DFT results

crystal & symmetry & case & theory & remark & total magnetic moment difference (cell with one vacancy minus perfect cell) [μ_B] \\
\hline
Tb2PtZn & Fm-3m & neutral Zn vacancy & r2SCAN meta-GGA & 4f moments left out & 0.00 \\
cubic Sr$_3$Rh$_4$Sn$_4$ & I-43m & neutral Sn monovacancy ($\mathrm{V_{Sn}}$) & r2SCAN meta-GGA & - & 0.00 \\
tetragonal CuAlGeS$_4$ & I-4 & neutral S monovacancy ($\mathrm{V_{S}}$) & r2SCAN+rVV10 & - & 0.00 \\
Ir$_2$BiO$_6$ & P$\bar{3}$1m & neutral O vacancy & r2SCAN meta-GGA & - & 0.00 \\
orthorhombic Ba$_2$Sr$_2$Au$_3$ & Cmcm & neutral Sr monovacancy ($\mathrm{V_{Sr}}$) & r2SCAN meta-GGA & - & 0.00 \\
orthorhombic CaMg$_2$Pt & Cmcm & neutral Mg monovacancy ($\mathrm{V_{Mg}}$) & r2SCAN meta-GGA & - & 0.00 \\
K3NaSn3Se8 & P4/nbm & neutral Se vacancy & r2SCAN meta-GGA & - & 0.00 \\
wurtzite-derived Zn$_3$MoN$_4$ & - & neutral N monovacancy ($\mathrm{V_{N}}$) & r2SCAN meta-GGA & - & 1 \\